Within PBE, Hg1 Si1 Te4 Zn1 (#82) (remark: doubtful) is found to have an ε<sub>∞</sub> (isotropic average) of 10.21.

Within PBE, Cl1 Ga1 Hg1 S2 (#10) (remark: doubtful) is found to have an ε<sub>∞</sub> (isotropic average) of 6.975.